| crystal | theory | remark | electronic reaction energy [eV] | reaction free energy with each gas at 1 bar (200 °C) [eV] | reaction free energy with each gas at 1 bar (300 °C) [eV] | reaction free energy with each gas at 1 bar (400 °C) [eV] |
|---|---|---|---|---|---|---|
| process that consumes WF6(g) and 3 H2(g) and evolves 6 HF(g) per atom of solid tungsten deposited | RPBE//rev-vdW-DF2 | this method missed its lab check, putting depositions too far uphill | 2.48 | 1.27 | 0.95 | 0.62 |